formula, space group, case, functional, remark, isotropic ¹⁷⁷Hf hyperfine coupling a [MHz], axial ¹⁷⁷Hf hyperfine coupling b (A∥ = a + 2b) [MHz]
Hf1 O2, "Pca21, no. 29", "magnesium-titanium pair (Mg_Hf–Ti_Hf), charge -1, spin 1/2, about C1 symmetry, nucleus: Hf with 7 O at 2.02 to 2.25 Å, 2.25 Å from the atom with the most spin", HSE06, this charge is never the stable one; the electron may be partly the host's own; the isotropic part lacks core polarization, -15.6, 0.32